Calculated properties

amorphous InGaZnO4 (cooled at 3 K/ps), O atom (neighbours Zn at 1.94 Å (which has 4 O), Zn at 1.95 Å (4 O), Zn at 2.01 Å (4 O), In at 2.11 Å (6 O)), defect-free, quenched sample 7, 1 eV broadening, energy scale calibrated to ZnO's measured peak | LAK with a full core hole on r2SCAN geometries (remark: such values missed their lab check; a learned potential made the glass) | O K-edge absorption onset at a cross section of 0.25 Mb: 532.51 eV | normalized first moment of the O K-edge XAS spectrum over 528–548 eV: 538.56 eV | O K-edge XANES peak energy (peak 1 of 2): 535.7 eV | O K-edge absorption peak energy (2nd of 2 peaks): 539.4 eV
amorphous In-Zn oxide (In:Zn = 2:1), O atom (of a hydroxyl; neighbours In at 2.18 Å (which has 5 O), In at 2.30 Å (6 O), In at 2.63 Å (6 O); H at 0.978 Å; 0.98 Å from the defect) at interstitial H (charge +1; as a hydroxyl; nearest metals Zn at 2.7 Å, In at 2.7 Å, In at 2.9 Å, Zn at 3.0 Å and In at 3.2 Å), 1 eV broadening, energy scale calibrated to ZnO's measured peak | LAK with a full core hole on r2SCAN geometries (remark: such values missed their lab check; a learned potential made the glass) | O K-edge absorption onset at a cross section of 0.25 Mb: 533.28 eV | normalized first moment of the O K-edge XAS spectrum over 528–548 eV: 538.78 eV | O K-edge XANES peak energy (peak 1 of 2): 536.0 eV | O K-edge absorption peak energy (2nd of 2 peaks): 538.9 eV
amorphous In-Ga-Zn oxide (In:Ga:Zn = 1:4:1), O atom (neighbours Ga at 1.82 Å (which has 4 O), Zn at 2.00 Å (4 O), In at 2.18 Å (6 O)), defect-free, quenched sample 5, 1 eV broadening, energy scale calibrated to ZnO's measured peak | r2SCAN with a full core hole (remark: such values missed their lab check; a learned potential made the glass) | O K-edge absorption onset at a cross section of 0.25 Mb: 531.95 eV | normalized first moment of the O K-edge XAS spectrum over 528–548 eV: 538.53 eV | O K-edge XANES peak energy (peak 1 of 3): 534.2 eV | O K-edge absorption peak energy (2nd of 3 peaks): 537.9 eV | O K-edge absorption peak energy (3rd of 3 peaks): 544.9 eV
a-Ga-Zn-O (cation ratio Ga:Zn = 1:5), O atom (neighbours Ga at 1.85 Å (which has 4 O), Zn at 1.91 Å (4 O), Zn at 1.98 Å (4 O), Zn at 2.40 Å (4 O)), quenched structure 5, no defects, broadening of 1 eV, energy axis shifted so the ZnO peak matches experiment | r2SCAN with a full core hole (remark: such values missed their lab check; a learned potential made the glass) | O K-edge absorption onset at a cross section of 0.25 Mb: 532.41 eV | normalized first moment of the O K-edge XAS spectrum over 528–548 eV: 538.83 eV | O K-edge XANES peak energy (peak 1 of 4): 534.2 eV | O K-edge absorption peak energy (2nd of 4 peaks): 538.0 eV | O K-edge absorption peak energy (3rd of 4 peaks): 541.9 eV | O K-edge XAS peak position (4th of 4 peaks): 546.3 eV
a-In-Ga-O (cation ratio In:Ga = 1:2), O atom (neighbours In at 2.06 Å (which has 5 O), Ga at 2.06 Å (5 O), Ga at 2.07 Å (5 O), In at 2.23 Å (6 O)), quenched structure 5, no defects, broadening of 1 eV, energy axis shifted so the ZnO peak matches experiment | r2SCAN with half a core hole (remark: such values missed their lab check; a learned potential made the glass) | O K-edge absorption onset at a cross section of 0.25 Mb: 531.91 eV | normalized first moment of the O K-edge XAS spectrum over 528–548 eV: 538.79 eV | O K-edge XANES peak energy (peak 1 of 2): 533.8 eV | O K-edge absorption peak energy (2nd of 2 peaks): 541.2 eV
a-Ga-Zn-O (cation ratio Ga:Zn = 1:2), mean spectrum of 8 random O atoms, quenched structure 7, no defects, broadening of 1 eV, energy axis shifted so the ZnO peak matches experiment | LAK with a full core hole on r2SCAN geometries (remark: such values missed their lab check; a learned potential made the glass) | O K-edge absorption onset at a cross section of 0.25 Mb: 532.28 eV | normalized first moment of the O K-edge XAS spectrum over 528–548 eV: 538.63 eV | O K-edge absorption peak energy (single peak): 534.8 eV